Task: estimate the r2SCAN with semicore states result for an O atom (bonded to 2 Ga and 1 Zn at 1.87 to 1.97 Å) in amorphous InGaZnO4 of low density (5.53 g/cm³) (defect-free, quenched sample 3) (remark: such values missed their lab check; a learned potential made the glass).
Answer: quadrupole coupling C_Q of ¹⁷O 4.84 MHz